Calculated properties

TiPdIn, (10-10) film, about 8 Å thick, with Zn for the outermost In
functional: HSE06
density of states N(E) averaged over approximately EF ± 0.2 eV: 0.713 states/eV per atom

(010)-oriented Cr4Ni surface (Fmmm, #69), 5.8 Å thin film
functional: PBEsol
remark: doubtful
density of states N(E) averaged over approximately EF ± 0.2 eV: 1.195 states/eV per atom
spin polarisation near the Fermi level: 5.41 %
largest on-site spin moment: 1.165 μ_B

Ag2Cu3In (Cm), (010) surface, 7.6 Å film
functional: r2SCAN
remark: doubtful
density of states N(E) averaged over approximately EF ± 0.2 eV: 0.338 states/eV per atom

Ge2Ni2Sr (I4/mmm, #139)
functional: rVV10
density of states N(E) averaged over approximately EF ± 0.2 eV: 0.621 states/eV per atom

NbTi (Pm-3m, #221)
functional: HSE06
density of states N(E) averaged over approximately EF ± 0.2 eV: 1.610 states/eV per atom
average band velocity magnitude at EF: 4.629 10⁵ m/s

(001)-oriented Ni4P2Ti surface (P42/mnm, #136), 8.8 Å thin film
functional: HSE06
density of states N(E) averaged over approximately EF ± 0.2 eV: 0.528 states/eV per atom

(001)-oriented GeS2Sc3 surface (Immm, #71), 11.2 Å thin film
functional: PBEsol
density of states N(E) averaged over approximately EF ± 0.2 eV: 0.396 states/eV per atom

(100)-oriented PtRhW surface (Imm2, #44), 5.5 Å thin film
functional: LDA
density of states N(E) averaged over approximately EF ± 0.2 eV: 0.871 states/eV per atom

(100)-oriented Al3Mn surface (P42/mnm, #136), 15.5 Å thin film
functional: r2SCAN
density of states N(E) averaged over approximately EF ± 0.2 eV: 0.253 states/eV per atom
spin polarisation near the Fermi level: 30.63 %
largest on-site spin moment: 4.042 μ_B

(110)-oriented BiInSn surface (F-43m, #216), 12.9 Å thin film
functional: LDA
density of states N(E) averaged over approximately EF ± 0.2 eV: 0.416 states/eV per atom

C4Ta2WZr, (11-20) surface slab, with a thickness of about 8 Å
functional: HSE06
density of states N(E) averaged over approximately EF ± 0.2 eV: 0.301 states/eV per atom

(101)-oriented Au2In surface (I4/mcm, #140), 11.4 Å thin film
functional: HSE06
density of states N(E) averaged over approximately EF ± 0.2 eV: 0.330 states/eV per atom